crystal	symmetry	system	method	remark	result
m-ZrO2	-	C-Y pair (C_O–Y_Zr)	PBE0	-	(3+/2+) defect level above the top of the valence band 3.41 eV; (2+/0) defect level above the top of the valence band 3.55 eV; (0/1-) defect level above the top of the valence band 3.72 eV; (1-/3-) defect level above the top of the valence band 3.76 eV
Tl3BS3	P21/m	Pb on Tl's site, site 4f at 0.28 0.55 0.67	r2SCAN with HSE06 band edges	-	(1+/0) defect level above the top of the valence band 1.75 eV; (1+/0) defect level below the bottom of the conduction band 0.01 eV
SrTiO3	#74	Nb substitutional on Ti (Nb_Ti)	DD-RSH-CAM	By its imaginary polar vibration the perfect crystal would distort at 0 K, and these numbers are for the undistorted form	(1+/0) defect level above the top of the valence band 4.31 eV; (1+/0) defect level below the bottom of the conduction band 0.00 eV
ScInS2	#166	Zr substitutional on Sc (Zr_Sc)	HSE06 hybrid DFT	-	(1+/0) defect level above the top of the valence band 0.83 eV; (1+/0) defect level below the bottom of the conduction band 0.00 eV
PtS2	#166	Br substitutional on S (Br_S)	r2SCAN+rVV10 with HSE06 band edges	-	(1+/0) defect level above the top of the valence band 1.17 eV; (1+/0) defect level below the bottom of the conduction band 0.59 eV
Cd2SnSiAs4	#82	Dy substitutional on Cd (Dy_Cd), site 2c at 0 0.5 0.25	HSE06 hybrid DFT	4f levels left out	(1+/0) defect level above the top of the valence band 0.91 eV; (1+/0) defect level below the bottom of the conduction band 0.00 eV
Sr7Zr(BO3)6	#148	interstitial H (H_i)	r2SCAN with HSE06 band edges	-	(1+/1-) defect level above the top of the valence band 3.52 eV; (1+/1-) defect level below the bottom of the conduction band 2.35 eV
Mg2VN3	#36	Si substitutional on vanadium (Si_V)	r2SCAN with HSE06 band edges	further charges may be stable	(0/1-) defect level above the top of the valence band 0.87 eV; (0/1-) defect level below the bottom of the conduction band 2.19 eV
GaAl7N8	#8	N-on-Al antisite (N_Al), site 4b at 0.25 0.25 0.5	r2SCAN with HSE06 band edges	further charges may be stable	(2+/1+) defect level above the top of the valence band 1.08 eV; (2+/1+) defect level below the bottom of the conduction band 4.15 eV; (1+/0) defect level above the top of the valence band 2.38 eV; (1+/0) defect level below the bottom of the conduction band 2.85 eV; (0/1-) defect level above the top of the valence band 2.77 eV; (0/1-) defect level below the bottom of the conduction band 2.46 eV
La2Zr2O7	#12	Al substitutional on Zr (Al_Zr)	HSE06 hybrid DFT	-	(2+/1+) defect level above the top of the valence band 1.00 eV; (2+/1+) defect level below the bottom of the conduction band 4.64 eV; (1+/1-) defect level above the top of the valence band 1.22 eV; (1+/1-) defect level below the bottom of the conduction band 4.42 eV
sinoite (Si2N2O)	-	P-H pair (P_Si–H_i)	r2SCAN meta-GGA	P_Si–H_i(+2) is lower with its parts further apart	(2+/0) defect level above the top of the valence band 1.89 eV
Dy(IO3)3	#14	missing O atom (v_O), site 4e at 0.22 0.21 0.82	DD-RSH-CAM	further charges may be stable; 4f levels left out	(2+/1+) defect level above the top of the valence band 2.56 eV; (2+/1+) defect level below the bottom of the conduction band 3.76 eV; (1+/0) defect level above the top of the valence band 2.99 eV; (1+/0) defect level below the bottom of the conduction band 3.33 eV